DFT results

formula; symmetry; case; theory; result
Rb4Au2HCl; P2/m; -; PET-OMat-S (machine-learned potential); θD from the mean sound velocity 115.2 K
Au2InPdSb2; R3m; -; r²SCAN; volume 23.1 A^3/atom
Na2TeCl2Br4; I4/m; -; GGA-PBEsol; electron effective mass m* 0.96 m_e
HfZrN2O; I4mm; -; HSE06; calculated minimum direct energy gap 3.201 eV
InAl3B2As6; P3m1; -; GGA-PBEsol; volume 20.4 A^3/atom
Lu6P3TeSe2; C2/m; -; GGA-PBEsol; lowest Γ-point phonon frequency excluding acoustic modes (imaginary reported as negative) 71.49 cm⁻¹
Ga2S2Se; Cc; -1% (001) biaxial strain; HSE06; "calculated minimum direct energy gap 2.786 eV; E_strained − E_unstrained 0.893 meV per atom; average of the two in-plane principal stresses (tension taken as positive) -0.627 GPa"
Ru4Zr3Ge; Im-3m; -; HSEsol; "longitudinal wave speed cL in a polycrystal 6.148 km s⁻¹; aggregate shear-wave velocity VS 3.378 km s⁻¹; θD from the mean sound velocity 447.9 K"
Ti3Cr2Si2C7; R3m; with the lattice vectors of Ti3Mo2Si2C7; r²SCAN; net magnetic moment μ 0.29 μB/atom
In4PAs2Sb; R3m; -; LDA; volume 28.3 A^3/atom
Be2Ge2PBiAs2; C2; -; SCAN0; calculated band-gap energy 1.50 eV
Ca2AgAu; Amm2; -; MVS; "mean density of states in a window of roughly ±0.2 eV centred on EF 0.580 states/eV per atom; Fermi velocity averaged over the Fermi surface 5.418 10⁵ m/s"